Calculated properties

Within r²SCAN+rVV10 shifted to the HSE06 gap, monoclinic PaK$_2$I$_2$Br$_4$ (C2/m) is found to have a refractive index at 589 nm for light polarized along b of 1.79, a n (λ = 589 nm, E at 9° to c) of 1.79 and a n (λ = 589 nm, E nearly ⊥ bc) of 1.84.

Within r²SCAN shifted to the HSE06 gap, Sr2YNbO6 (P21/c) is found to have a n (λ = 589 nm, E at 46° to c) of 2.04, a refractive index at 589 nm for light polarized along b of 2.05 and a principal refractive index at 589 nm (11° from a) of 2.05.

monoclinic AcPr$_2$Tl$_3$S$_6$ (C2/m) was studied in r²SCAN+rVV10 shifted to the HSE06 gap, where its index of refraction for a-polarized light (589 nm) equals 2.70, its refractive index at 589 nm for light polarized along b equals 2.70 and its index of refraction at 589 nm for light polarized perpendicular to the ab-plane equals 2.72.

SrTlRbCl₆ (P3̄1c, #163) was studied in r²SCAN+rVV10 shifted to the HSE06 gap, where its ordinary index n$_o$ at 589 nm (E ⊥ c) equals 1.75 and its c-axis refractive index at 589 nm equals 1.73.

Within r²SCAN shifted to the HSE06 gap, orthorhombic perovskite HfBaS$_3$ is found to have an index of refraction for a-polarized light (589 nm) of 3.14, a refractive index at 589 nm for light polarized along b of 3.17 and a c-axis refractive index at 589 nm of 3.14.

monoclinic MgCuYSe$_3$ (P2$_1$/m) was studied in r²SCAN shifted to the HSE06 gap, where its principal refractive index at 589 nm (38° from a) equals 2.86, its refractive index at 589 nm for light polarized along b equals 3.04 and its n (λ = 589 nm, E at 25° to c) equals 3.06.

Within r²SCAN+rVV10 shifted to the HSE06 gap, NaMnBi (P4/nmm) is found to have an ordinary index n$_o$ at 589 nm (E ⊥ c) of 4.21 and a c-axis refractive index at 589 nm of 3.92.

Within r²SCAN+rVV10 shifted to the HSE06 gap, Cs8OCl3F3 (R-3m) is found to have an ordinary index n$_o$ at 589 nm (E ⊥ c) of 1.68 and a c-axis refractive index at 589 nm of 1.67.

Within r²SCAN+U shifted to the HSE06 gap, Co2(OH)3Cl (C2/m) is found to have a n (λ = 589 nm, E at 48° to c) of 1.75, a refractive index at 589 nm for light polarized along b of 1.75 and a principal refractive index at 589 nm (20° from a) of 1.77.

monoclinic CuTeF$_6$ (C2/c) was studied in r²SCAN shifted to the HSE06 gap, where its principal refractive index at 589 nm (30° from a) equals 1.79, its RI at 589 nm (vibration direction 5° from b) equals 1.94 and its n (λ = 589 nm, E at 34° to c) equals 1.96.

Within r²SCAN+rVV10 shifted to the HSE06 gap, rhombohedral NpLa$_3$Cs$_4$S$_8$ (R$\bar{3}$m) is found to have an ordinary index n$_o$ at 589 nm (E ⊥ c) of 2.44 and a c-axis refractive index at 589 nm of 2.16.

Within r²SCAN+rVV10 shifted to the HSE06 gap, orthorhombic C$_6$H$_{12}$Cl$_4$Hg$_2$N$_4$ (Fddd) is found to have an index of refraction for a-polarized light (589 nm) of 1.95, a refractive index at 589 nm for light polarized along b of 1.84 and a c-axis refractive index at 589 nm of 1.83.

orthorhombic CdP$_2$O$_6$ (P2$_1$2$_1$2$_1$) was studied in r²SCAN shifted to the HSE06 gap, where its index of refraction for a-polarized light (589 nm) equals 1.63, its refractive index at 589 nm for light polarized along b equals 1.63 and its c-axis refractive index at 589 nm equals 1.65.

orthorhombic PuZnBa$_2$S$_5$ (Cmc2$_1$) was studied in r²SCAN+rVV10 shifted to the HSE06 gap, where its index of refraction for a-polarized light (589 nm) equals 2.69, its refractive index at 589 nm for light polarized along b equals 2.57 and its c-axis refractive index at 589 nm equals 2.44.

Within r²SCAN+U shifted to the HSE06 gap, monoclinic NbTiO$_4$ (C2/m) is found to have a n (λ = 589 nm, E at 35° to c) of 2.24, a RI at 589 nm (vibration direction 9° from b) of 2.41 and a principal refractive index at 589 nm (51° from a) of 2.98.

trigonal NpScZnO$_6$ (P$\bar{3}$1c) was studied in r²SCAN shifted to the HSE06 gap, where its ordinary index n$_o$ at 589 nm (E ⊥ c) equals 2.45 and its c-axis refractive index at 589 nm equals 2.30.